Simulation summary

| crystal | symmetry | functional | m_e* along c [mₑ] | electron effective mass along the a axis [mₑ] | effective mass of electrons along the crystallographic b axis [mₑ] |
|---|---|---|---|---|---|
| SrPt₃O₆ | Cmmm, no. 65 | r2SCAN meta-GGA | 1.5 | 1.9 | 2.9 |